triclinic Hf2ZrNb2S10 (No. 1), neutral vacant S site (site 4 of 10), 30-site supercell; r²SCAN+D3(BJ); average outward displacement of the defect's nearest neighbors: 0.320 Å; maximum atomic displacement in the host lattice: 0.349 Å
GaAlNP (P3m1), neutral Al vacancy (next to 3 N), 36-atom cell; DFT (PBE); average outward displacement of the defect's nearest neighbors: 0.773 Å; maximum atomic displacement in the host lattice: 0.775 Å
monoclinic Be24HfMn (No. 12), neutral Hf antisite on the Be site (site 6 of 10), 26-site supercell; DFT (PBE); average outward displacement of the defect's nearest neighbors: 0.252 Å; maximum atomic displacement in the host lattice: 0.962 Å
trigonal dipalladium silicide (Pd2Si) (No. 157), neutral Si antisite on the Pd site (4-fold site), 27-site supercell; DFT-LDA; average outward displacement of the defect's nearest neighbors: 0.131 Å; maximum atomic displacement in the host lattice: 0.229 Å
wurtzite cadmium monosulfide (No. 186), neutral vacant Cd site, 36-site supercell; DFT (PBEsol); average outward displacement of the defect's nearest neighbors: -0.121 Å; maximum atomic displacement in the host lattice: 0.134 Å
NiAs-type nickel monotelluride (No. 194), neutral vacant Ni site, (0001)-oriented, in-plane biaxial strain of +0.5%, supercell size 32 atoms; DFT (PBEsol); average outward displacement of the defect's nearest neighbors: -0.004 Å; maximum atomic displacement in the host lattice: 0.047 Å
trigonal Cd2HgS3 (No. 156), neutral vacant S site (site 6 of 6), 36-site supercell; DFT (PBEsol); average outward displacement of the defect's nearest neighbors: -0.419 Å; maximum atomic displacement in the host lattice: 0.705 Å
orthorhombic TaW2MoSe8 (No. 25), neutral vacant W site (site 2 of 2), 24-site supercell; PBE+D3(BJ); average outward displacement of the defect's nearest neighbors: -0.038 Å; maximum atomic displacement in the host lattice: 0.046 Å
cubic ordered Mg0.75Zn0.25S (No. 221), neutral vacant Zn site, 32-site supercell; DFT (PBEsol); average outward displacement of the defect's nearest neighbors: 0.174 Å; maximum atomic displacement in the host lattice: 0.174 Å
Sc4GaN5 (R-3m), neutral Sc vacancy (site 2 of 2), 40-atom cell; DFT (PBE); average outward displacement of the defect's nearest neighbors: 0.114 Å; maximum atomic displacement in the host lattice: 0.122 Å
orthorhombic MgInAlO4 (No. 74), neutral vacant Mg site, 28-site supercell; DFT (r2SCAN); average outward displacement of the defect's nearest neighbors: 0.159 Å; maximum atomic displacement in the host lattice: 0.234 Å
W2Mo3N5 (P-6m2), neutral Mo vacancy (site 1 of 2), 40-atom cell; DFT (PBEsol); average outward displacement of the defect's nearest neighbors: 0.029 Å; maximum atomic displacement in the host lattice: 0.128 Å